TiBi2FeO6 in R3, neutral Bi vacancy (site 1 of 2), 30-atom cell by GGA-PBEsol -> density of states within about 0.4 eV of the Fermi energy 0.087 states/eV per atom, spin polarisation in the vicinity of the Fermi level -29.73 %, net μ_spin per cell 15 μ_B, maximum atom-resolved spin moment 3.820 μ_B
Sr3Cu2Fe2As4 in P-3m1, neutral copper-site vacancy (VCu), periodic cell with 33 atoms by BEEF-vdW -> density of states within about 0.4 eV of the Fermi energy 0.548 states/eV per atom, spin polarisation in the vicinity of the Fermi level -28.19 %, net μ_spin per cell 17.2 μ_B, maximum atom-resolved spin moment 2.759 μ_B